Compound; Symmetry; Method; Result
Sr2AgMoO6; P21/c; r2SCAN; "V_zz at the Ag nucleus 10.4 ×10²¹ V/m²; (V_xx − V_yy)/V_zz at the Ag site 0.06; V_zz at the Sr nucleus -4.66 ×10²¹ V/m²; (V_xx − V_yy)/V_zz at the Sr site 0.42; Sr quadrupolar coupling magnitude 34.4 MHz; position of the highest-frequency peak in the strontium NQR spectrum 5.65 MHz"
BaHCl₃; P2₁/c, no. 14; r2SCAN+rVV10; "V_zz at the Ba nucleus -8.47 ×10²¹ V/m²; (V_xx − V_yy)/V_zz at the Ba site 1; Ba quadrupolar coupling magnitude 48.4 MHz; position of the highest-frequency peak in the barium NQR spectrum 27.9 MHz; V_zz at the H nucleus 1.14 ×10²¹ V/m²; (V_xx − V_yy)/V_zz at the H site 0.07"
CrVMoO₆; P4₂nm, no. 102; r2SCAN+U; "V_zz at the Cr nucleus -2.83 ×10²¹ V/m²; (V_xx − V_yy)/V_zz at the Cr site 0.75; Cr quadrupolar coupling magnitude 10.3 MHz; position of the highest-frequency peak in the chromium NQR spectrum 5.61 MHz; V_zz at the V nucleus 5.57 ×10²¹ V/m²; (V_xx − V_yy)/V_zz at the V site 0.30"
TlSr2SbO6; P21/c; r2SCAN; "V_zz at the Tl nucleus -3.55 ×10²¹ V/m²; (V_xx − V_yy)/V_zz at the Tl site 0.81; V_zz at the Sr nucleus -5.16 ×10²¹ V/m²; (V_xx − V_yy)/V_zz at the Sr site 0.28; Sr quadrupolar coupling magnitude 38.1 MHz; position of the highest-frequency peak in the strontium NQR spectrum 6.31 MHz"
TiPt₂Zn₃; C2/m, no. 12; r2SCAN; "V_zz at the Ti nucleus 1.58 ×10²¹ V/m²; (V_xx − V_yy)/V_zz at the Ti site 0.11; Ti quadrupolar coupling magnitude 9.43 MHz; position of the highest-frequency peak in the titanium NQR spectrum 2.02 MHz"
CsAgCu₂Cl₄; I222, no. 23; r2SCAN+rVV10; "V_zz at the Cs nucleus 5.27 ×10²¹ V/m²; (V_xx − V_yy)/V_zz at the Cs site 0.06; Cs quadrupolar coupling magnitude 0.437 MHz; position of the highest-frequency peak in the cesium NQR spectrum 0.094 MHz; V_zz at the Ag nucleus -1.87 ×10²¹ V/m²; (V_xx − V_yy)/V_zz at the Ag site 0.98"
Gd₄PtCd; F4̄3m, no. 216; r2SCAN; "V_zz at the Cd nucleus 3.20 ×10²¹ V/m²; (V_xx − V_yy)/V_zz at the Cd site 0.00"
C₂₈H₂₂Ag₂Cl₂O₈; P1̄, no. 2; r2SCAN+rVV10; "V_zz at the Ag nucleus 7.20 ×10²¹ V/m²; (V_xx − V_yy)/V_zz at the Ag site 0.62; V_zz at the Cl nucleus 1.45 ×10²¹ V/m²; (V_xx − V_yy)/V_zz at the Cl site 0.37; Cl quadrupolar coupling magnitude 2.86 MHz; position of the highest-frequency peak in the chlorine NQR spectrum 1.46 MHz"